Simulation summary

Crystal & Symmetry & Case & Method & Remark & Result \\
\hline
tetragonal Co$_{2}$AgAl$_{3}$(110) surface & P4/mmm & 10.0 Å thick film & HSE06 & doubtful: it includes the strain energy of another functional's geometry & surface energy 1.9 J m-2 \\
Cu3NiTe4 & P-43m & - & MACE-MPA-0 (machine-learned potential) & - & incompressibility 18 GPa \\
Ta2Cr & I4/mmm & Ti substituting for Cr, 1 in 9 & r2SCAN & - & lattice constant a 3.142 Å; lattice parameter c 9.742 Å; average nearest-neighbor distance at the 8-coordinate dopant site 2.735 Å; lattice volume change on a per-atom basis 1.269 % \\
orthorhombic Ca$_{2}$AgZn$_{3}$Sn$_{4}$ & C222 & Pb at the Sn position (Pb$_\text{Sn}$) (site 2 of 3), substitution level 1/12 & SevenNet-l3i5 (machine-learned potential) & - & ΔE$_{sub}$ 0.3 eV \\
delafossite AgInO2 & R-3m & Cr substituting for Ag, 14.3% Cr & r2SCAN & - & lattice constant a 3.285 Å; lattice parameter c 18.90 Å; average nearest-neighbor distance at the 2-coordinate dopant site 1.989 Å; lattice volume change on a per-atom basis -0.241 % \\
hexagonal Al$_{5}$Si(10$\bar{1}$0) surface & P$\bar{6}$2m & 12.7 Å thick film & LDA & - & work function φ 4.3 eV \\
tetragonal Au$_{2}$Ag$_{2}$SnBi & I4mm & neutral Sn-on-Bi antisite defect (Sn$_\text{Bi}$), simulation box of 30 atoms & r2SCAN+SOC & - & density of electronic states g(E) within roughly 0.4 eV on either side of the Fermi level 0.334 states/eV per atom \\
rhombohedral CoPt$_{3}$Se$_{8}$ & R$\bar{3}$m & - & BEEF-vdW & - & density of electronic states g(E) within roughly 0.4 eV on either side of the Fermi level 0.408 states/eV per atom \\
orthorhombic Cu$_{2}$MnSiS$_{4}$ & Pmn2$_{1}$ & neutral Si-on-Cu antisite defect (Si$_\text{Cu}$), 32-atom simulation cell, with respect to the elemental phases & PET-OMat-S (machine-learned potential) & - & energy of formation 2.2 eV \\
monoclinic TaV$_{8}$Mo & C2/m & - & MACE-MPA-0 (machine-learned potential) & - & ΔE$_{f}$ 0.0 eV/atom \\
monoclinic ordered Ta$_{0.4}$Nb$_{0.6}$Ru & P2/m & - & optB88-vdW & - & density of electronic states g(E) within roughly 0.4 eV on either side of the Fermi level 0.619 states/eV per atom \\
rhombohedral GaS & R$\bar{3}$m & Ti at the Ga position (Ti$_\text{Ga}$), substitution level 1/14 & PET-OMat-S+D3(BJ) (machine-learned potential) & - & ΔE$_{sub}$ 0.3 eV \\
FePt3Ga & C2/c & (010) surface, 14.5 Å film & HSE06 & - & density of electronic states g(E) within roughly 0.2 eV on either side of the Fermi level 0.340 states/eV per atom; spin polarization near E$_{F}$ -22.96 %; largest on-site spin moment 3.687 μ_B \\
orthorhombic Ca$_{3}$MgO$_{4}$ & Cmmm & - & r2SCAN & - & lattice constant a 6.617 Å; b lattice parameter 9.348 Å; lattice parameter c 3.309 Å; mass density 3.384 g/cc; mean distance to the closest neighbouring atom 2.301 Å; average distance from O to its 6 nearest neighbors 2.340 Å \\
orthorhombic BaHSeI & Cmc2$_{1}$ & - & r2SCAN & - & lattice constant a 5.452 Å; b lattice parameter 9.436 Å; lattice parameter c 11.15 Å; mass density 3.985 g/cc; mean distance to the closest neighbouring atom 2.401 Å; average distance from I to its 13 nearest neighbors 3.864 Å \\
cubic AlNbO$_{4}$ & F$\bar{4}$3m & N at the O position (N$_\text{O}$), substitution level 1/16 & PBEsol & doubtful: differences from other cells or methods may come from unequal k-meshes, smearings or other settings & largest on-site spin moment 0.586 μ_B \\